Computed values

Calculations on NaMn₂AcF₈ [I4̄] with r2SCAN+U yield a 3d orbital population per Mn atom (occupied states) of 5.1, an occupied Mn 3d band center relative to the valence band maximum of -1.24 eV, a 6d orbital population per Ac atom (occupied states) of 0.9, an occupied Ac 6d band center relative to the valence band maximum of -4.05 eV, a 5f orbital population per Ac atom (occupied states) of 0.4 and an occupied Ac 5f band center relative to the valence band maximum of -3.52 eV. With DFT-r2SCAN, we obtain for LaGe₃ [Cmcm] a 4p orbital population per Ge atom (occupied states) of 2.6 and a normalized first moment of the occupied Ge 4p projected density of states about EF of -2.72 eV. Calculations on Ba₃TiSn₂O₉ [P3̄m1] with DFT-r2SCAN yield a 5p orbital population per Ba atom (occupied states) of 5.9, an occupied Ba 5p band center relative to the valence band maximum of -10.18 eV, a 3d orbital population per Ti atom (occupied states) of 2.0, an occupied Ti 3d band center relative to the valence band maximum of -2.81 eV, a 5s orbital population per Sn atom (occupied states) of 0.6 and an occupied Sn 5s band center relative to the valence band maximum of -6.57 eV. Calculations on Ti₅Ge₂As₂ [Cmce] with DFT-r2SCAN yield a 4s orbital population per As atom (occupied states) of 1.6, a normalized first moment of the occupied As 4s projected density of states about EF of -11.86 eV, a 4p orbital population per As atom (occupied states) of 3.9 and a normalized first moment of the occupied As 4p projected density of states about EF of -3.93 eV. Calculations on Sr₂Pd₃Si [R3̄m] with DFT-r2SCAN yield a 4d orbital population per Pd atom (occupied states) of 9.5, a normalized first moment of the occupied Pd 4d projected density of states about EF of -3.37 eV, a 3p orbital population per Si atom (occupied states) of 3.4 and a normalized first moment of the occupied Si 3p projected density of states about EF of -3.03 eV. With r2SCAN+U, we obtain for CaCrO(AsO₄) [C2/c] a 2p orbital population per O atom (occupied states) of 5.1 and an occupied O 2p band center relative to the valence band maximum of -4.43 eV. With r2SCAN+U, we obtain for Mn₅Si₂O₁₀ [P2₁/c] a 3d orbital population per Mn atom (occupied states) of 5.1, an occupied Mn 3d band center relative to the valence band maximum of -2.83 eV, a 3p orbital population per Si atom (occupied states) of 0.9, an occupied Si 3p band center relative to the valence band maximum of -5.73 eV, a 2p orbital population per O atom (occupied states) of 5.2 and an occupied O 2p band center relative to the valence band maximum of -4.08 eV. With r2SCAN+U, we obtain for MnGeF₆ [Fm3̄m] a 3d orbital population per Mn atom (occupied states) of 5.1, an occupied Mn 3d band center relative to the valence band maximum of -1.49 eV, a 4s orbital population per Ge atom (occupied states) of 0.5, an occupied Ge 4s band center relative to the valence band maximum of -9.38 eV, a 4p orbital population per Ge atom (occupied states) of 0.7 and an occupied Ge 4p band center relative to the valence band maximum of -6.44 eV. With DFT-r2SCAN, we obtain for Na₄CoIr₃S₈ [R3̄m] a 3d orbital population per Co atom (occupied states) of 7.6, an occupied Co 3d band center relative to the valence band maximum of -1.70 eV, a 5d orbital population per Ir atom (occupied states) of 7.6, an occupied Ir 5d band center relative to the valence band maximum of -2.66 eV, a 3p orbital population per S atom (occupied states) of 4.7 and an occupied S 3p band center relative to the valence band maximum of -3.81 eV. With DFT-r2SCAN, we obtain for Ca₂CeZrAs₄ [P2/m] a 5d orbital population per Ce atom (occupied states) of 2.3, a 4f orbital population per Ce atom (occupied states) of 1.0, an occupied Ce 4f band center relative to the valence band maximum of -0.79 eV, a 4d orbital population per Zr atom (occupied states) of 2.7, a 4s orbital population per As atom (occupied states) of 1.6 and an occupied As 4s band center relative to the valence band maximum of -9.93 eV. Calculations on NaScNb(PO₄)₃ [R3c] with DFT-r2SCAN yield a 2p orbital population per O atom (occupied states) of 5.0 and an occupied O 2p band center relative to the valence band maximum of -2.93 eV. With r2SCAN+rVV10, we obtain for FrRb₂At₃ [P3̄m1] a 4p orbital population per Rb atom (occupied states) of 6.0, an occupied Rb 4p band center relative to the valence band maximum of -9.80 eV, a 6p orbital population per At atom (occupied states) of 5.7 and an occupied At 6p band center relative to the valence band maximum of -0.45 eV. With DFT-r2SCAN, we obtain for Mg₂Pt₄Ga₃ [Cmce] a 5d orbital population per Pt atom (occupied states) of 9.1, a normalized first moment of the occupied Pt 5d projected density of states about EF of -3.65 eV, a 4s orbital population per Ga atom (occupied states) of 1.2, a normalized first moment of the occupied Ga 4s projected density of states about EF of -7.44 eV, a 4p orbital population per Ga atom (occupied states) of 2.4 and a normalized first moment of the occupied Ga 4p projected density of states about EF of -4.19 eV. With DFT-r2SCAN, we obtain for Cs₂RbAg₂F₇ [I4/mmm] a 5p orbital population per Cs atom (occupied states) of 5.9, a normalized first moment of the occupied Cs 5p projected density of states about EF of -6.90 eV, a 4p orbital population per Rb atom (occupied states) of 6.0, a normalized first moment of the occupied Rb 4p projected density of states about EF of -9.14 eV, a 4d orbital population per Ag atom (occupied states) of 9.4 and a normalized first moment of the occupied Ag 4d projected density of states about EF of -2.83 eV. Calculations on EuMoO₄ [I4₁/a] with DFT-r2SCAN yield a 2p orbital population per O atom (occupied states) of 4.7 and a normalized first moment of the occupied O 2p projected density of states about EF of -5.64 eV. With DFT-r2SCAN, we obtain for KBi₃O₄I₂ [Amm2] a 3p orbital population per K atom (occupied states) of 6.0, an occupied K 3p band center relative to the valence band maximum of -12.02 eV, a 6s orbital population per Bi atom (occupied states) of 1.7, an occupied Bi 6s band center relative to the valence band maximum of -8.82 eV, a 6p orbital population per Bi atom (occupied states) of 1.5 and an occupied Bi 6p band center relative to the valence band maximum of -3.54 eV. Calculations on SnMoO₂ [P2/c] with r2SCAN+U+rVV10 yield a 5s orbital population per Sn atom (occupied states) of 1.5, a normalized first moment of the occupied Sn 5s projected density of states about EF of -6.43 eV, a 5p orbital population per Sn atom (occupied states) of 1.8, a normalized first moment of the occupied Sn 5p projected density of states about EF of -4.12 eV, a 4d orbital population per Mo atom (occupied states) of 4.1 and a normalized first moment of the occupied Mo 4d projected density of states about EF of -3.63 eV. With r2SCAN+U, we obtain for AgPbPuO5 [C2/c] a 6d orbital population per Pu atom (occupied states) of 1.7, an occupied Pu 6d band center relative to the valence band maximum of -4.19 eV, a 5f orbital population per Pu atom (occupied states) of 4.8, an occupied Pu 5f band center relative to the valence band maximum of -2.40 eV, a 2p orbital population per O atom (occupied states) of 4.5 and an occupied O 2p band center relative to the valence band maximum of -2.95 eV. With r2SCAN+rVV10, we obtain for Rb₃AcO₃ [Imma] a 4p orbital population per Rb atom (occupied states) of 5.9, an occupied Rb 4p band center relative to the valence band maximum of -10.96 eV, a 6d orbital population per Ac atom (occupied states) of 1.3, an occupied Ac 6d band center relative to the valence band maximum of -1.53 eV, a 5f orbital population per Ac atom (occupied states) of 0.5 and an occupied Ac 5f band center relative to the valence band maximum of -1.23 eV. Calculations on Sc₈OS₃ [R3̄m] with DFT-r2SCAN yield a 3d orbital population per Sc atom (occupied states) of 1.8, a normalized first moment of the occupied Sc 3d projected density of states about EF of -1.77 eV, a 2p orbital population per O atom (occupied states) of 5.0, a normalized first moment of the occupied O 2p projected density of states about EF of -6.46 eV, a 3p orbital population per S atom (occupied states) of 4.7 and a normalized first moment of the occupied S 3p projected density of states about EF of -5.60 eV. With DFT-r2SCAN, we obtain for Ni₈Pt₆Zn [P1̄] a 3d orbital population per Ni atom (occupied states) of 8.8, a normalized first moment of the occupied Ni 3d projected density of states about EF of -2.09 eV, a 5d orbital population per Pt atom (occupied states) of 9.1, a normalized first moment of the occupied Pt 5d projected density of states about EF of -3.81 eV, a 3d orbital population per Zn atom (occupied states) of 10 and a normalized first moment of the occupied Zn 3d projected density of states about EF of -7.43 eV. Calculations on ScAu₂Al₄ [Pnma] with DFT-r2SCAN yield a 3d orbital population per Sc atom (occupied states) of 2.0, a normalized first moment of the occupied Sc 3d projected density of states about EF of -1.96 eV, a 5d orbital population per Au atom (occupied states) of 9.5, a normalized first moment of the occupied Au 5d projected density of states about EF of -6.34 eV, a 3p orbital population per Al atom (occupied states) of 2.3 and a normalized first moment of the occupied Al 3p projected density of states about EF of -3.85 eV. With DFT-r2SCAN, we obtain for Sc2RuGa8 [P4/mmm] a 4p orbital population per Ga atom (occupied states) of 2.0 and a normalized first moment of the occupied Ga 4p projected density of states about EF of -3.81 eV. Calculations on WNiPt [Imm2] with DFT-r2SCAN yield a 5d orbital population per W atom (occupied states) of 5.0, a normalized first moment of the occupied W 5d projected density of states about EF of -3.44 eV, a 3d orbital population per Ni atom (occupied states) of 8.8, a normalized first moment of the occupied Ni 3d projected density of states about EF of -2.06 eV, a 5d orbital population per Pt atom (occupied states) of 8.8 and a normalized first moment of the occupied Pt 5d projected density of states about EF of -4.69 eV. Calculations on Mg₄Ir₇As₆ [Im3̄m] with DFT-r2SCAN yield a 5d orbital population per Ir atom (occupied states) of 8.1, a normalized first moment of the occupied Ir 5d projected density of states about EF of -3.44 eV, a 4s orbital population per As atom (occupied states) of 1.6, a normalized first moment of the occupied As 4s projected density of states about EF of -12.75 eV, a 4p orbital population per As atom (occupied states) of 3.7 and a normalized first moment of the occupied As 4p projected density of states about EF of -5.33 eV. With DFT-r2SCAN, we obtain for Mn₂CrGa [P4/mmm] a 4p orbital population per Ga atom (occupied states) of 2.8 and a normalized first moment of the occupied Ga 4p projected density of states about EF of -3.73 eV. With DFT-r2SCAN, we obtain for La₂CuAl₃ [P6₃/mmc] a 3p orbital population per Al atom (occupied states) of 2.1 and a normalized first moment of the occupied Al 3p projected density of states about EF of -2.50 eV. With DFT-r2SCAN, we obtain for Nb2MnRu3 [P63/mmc] a 4d orbital population per Nb atom (occupied states) of 4.1, a normalized first moment of the occupied Nb 4d projected density of states about EF of -2.39 eV, a 3d orbital population per Mn atom (occupied states) of 5.6, a normalized first moment of the occupied Mn 3d projected density of states about EF of -2.63 eV, a 4d orbital population per Ru atom (occupied states) of 7.2 and a normalized first moment of the occupied Ru 4d projected density of states about EF of -3.10 eV. With DFT-r2SCAN, we obtain for CdReO₄Cl [C2/m] a 3p orbital population per Cl atom (occupied states) of 5.7 and an occupied Cl 3p band center relative to the valence band maximum of -0.81 eV. With r2SCAN+rVV10, we obtain for C₆H₁₃N₁₅O₅ [P1̄] a 2p orbital population per C atom (occupied states) of 2.1, an occupied C 2p band center relative to the valence band maximum of -6.54 eV, a 1s orbital population per H atom (occupied states) of 0.5, an occupied H 1s band center relative to the valence band maximum of -7.55 eV, a 2p orbital population per O atom (occupied states) of 4.6 and an occupied O 2p band center relative to the valence band maximum of -3.30 eV. With DFT-r2SCAN, we obtain for Ni₄ZnGa [C2/m] a 4p orbital population per Ga atom (occupied states) of 2.6 and a normalized first moment of the occupied Ga 4p projected density of states about EF of -4.48 eV. With DFT-r2SCAN, we obtain for ZrCo3As2 [C2/m] a 4d orbital population per Zr atom (occupied states) of 3.2, a normalized first moment of the occupied Zr 4d projected density of states about EF of -3.00 eV, a 3d orbital population per Co atom (occupied states) of 7.9, a normalized first moment of the occupied Co 3d projected density of states about EF of -2.03 eV, a 4s orbital population per As atom (occupied states) of 1.5 and a normalized first moment of the occupied As 4s projected density of states about EF of -12.83 eV.